First-principles data

Crystal & Space group & measured & Theory & Result \\
\hline
MgZn$_{4}$InAlO$_{8}$ & P2$_{1}$/c, no. 14 & - & r2SCAN meta-GGA & DOS effective mass of electrons m$_{de}$ 0.31 m0; valence-band DOS effective mass 4.00 m0; closest approach in energy of the next band to the lowest conduction band in the vicinity of the CBM 0.76 eV; effective electron mass m$_{n}$* in the direction of lowest mass 0.27 m0; m*$_{e}$ along the heaviest axis 0.49 m0; energy of the lowest opposite-spin conduction state above the conduction band minimum 0.00 eV \\
2H-copper aluminum oxide & P6$_{3}$/mmc, no. 194 & CuAlO2 (delafossite, R-3m): linear thermal expansion coefficient 4.1 10⁻⁶/K (along c) & r2SCAN, quasi-harmonic to first order & mean linear thermal expansion coefficient at 300 K from r2SCAN 6.3 ppm/K; mean linear CTE (300–1000 K, r2SCAN) 8.2 ppm/K; thermodynamic Gruneisen parameter γ$_{th}$ at T = 300 K from the r2SCAN meta-GGA 1.14; α$_{V}$ B$_{T}$ (300 K, r²SCAN) 3.34 MPa/K; linear thermal expansion coefficient along the a axis at 300 K (r2SCAN) 8.4 ppm/K; α$_{b}$ (300 K, r2SCAN) 8.4 ppm/K \\